compound; symmetry; functional; average QTAIM atomic volume of Ce [Å^3]; average QTAIM atomic volume of Sc [Å^3]; average QTAIM atomic volume of O [Å^3]
CeScO3; Pnma; r2SCAN+U; 17.4; 8.1; 13.4